At the linear response in r²SCAN level, Ti3GaO [Cmcm] shows an electron-phonon coupling λ of 0.55. According to linear response in r²SCAN, Sc5AsS4 [#71] has an electron-phonon coupling λ of 0.64. At the linear response in r²SCAN level, D022 TaNi3 [#139] shows an electron-phonon coupling λ of 0.16. At the linear response in r²SCAN level, ZrRhIn5 [P4/mmm] shows an electron-phonon coupling λ of 0.44. At the linear response in PBEsol level, Th2NiC2 [#139] shows an electron-phonon coupling λ of 0.22. According to linear response in r²SCAN, La4B2N5 [#12] has an electron-phonon coupling λ of 0.25. According to linear response in r²SCAN, Zr4CuGe [#124] (spin-orbit: if heavy) has an electron-phonon coupling λ of 0.93. According to linear response in r²SCAN, Y2PdGa [#11] has an electron-phonon coupling λ of 0.41. According to linear response in PBEsol, Pt has an electron-phonon coupling λ of 0.49. When Pt (Fm-3m) is measured, the electron–phonon coupling constant is 0.6 (empirical, from tunnelling, Tc and specific heat). At the linear response in r²SCAN level, Tb3P2Se [#164] shows an electron-phonon coupling λ of 0.18. At the linear response in r²SCAN level, Ir2ZrSi [Cmcm] shows an electron-phonon coupling λ of 0.46. According to linear response in r²SCAN, Nb2VC2 [#166] has an electron-phonon coupling λ of 0.39. According to linear response in r²SCAN, HfZr5N4 [#12] has an electron-phonon coupling λ of 0.60. At the linear response in PBEsol level, HfTcB2 [#62] shows an electron-phonon coupling λ of 0.40. At the linear response in r²SCAN level, ZnTi3N2 [#194] shows an electron-phonon coupling λ of 0.39. At the linear response in r²SCAN level, Sc3CuO [#63] shows an electron-phonon coupling λ of 0.51. At the linear response in r²SCAN level, Sr3Ga3Al [#12] shows an electron-phonon coupling λ of 0.46. According to linear response in r²SCAN, Ca3Pd4Ge4 [#71] (spin-orbit: if heavy) has an electron-phonon coupling λ of 0.37. According to linear response in r²SCAN, Li13Ag3 [#38] has an electron-phonon coupling λ of 0.42. At the linear response in r²SCAN level, BaZnIn [#12] shows an electron-phonon coupling λ of 1.02. At the linear response in r²SCAN level, TiNbB [Cmcm] (spin-orbit: if heavy) shows an electron-phonon coupling λ of 0.85. According to linear response in r²SCAN, LaPdSi2 [#63] has an electron-phonon coupling λ of 0.434. According to linear response in r²SCAN, Hf3Al4C6 [#166] has an electron-phonon coupling λ of 0.22. At the linear response in r²SCAN level, Li4BaPd2 [#136] shows an electron-phonon coupling λ of 0.26. According to linear response in r²SCAN, Sr3Cu4Ge4 [#71] has an electron-phonon coupling λ of 0.42. At the linear response in r²SCAN level, KAgCd [#44] shows an electron-phonon coupling λ of 0.30. At the linear response in r²SCAN level, YPdAl [#62] shows an electron-phonon coupling λ of 0.37. At the linear response in r²SCAN level, KSc3Se4 [P63/mmc] shows an electron-phonon coupling λ of 0.60. At the linear response in r²SCAN level, La2Ni3ZnSi4 [#115] (spin-orbit: if heavy) shows an electron-phonon coupling λ of 0.36. According to linear response in r²SCAN, Ti3PdC2 [#194] has an electron-phonon coupling λ of 0.56. At the linear response in PBEsol level, TaGe [#198] shows an electron-phonon coupling λ of 0.32. At the linear response in PBEsol level, Zr3NbC4 [#166] shows an electron-phonon coupling λ of 0.50.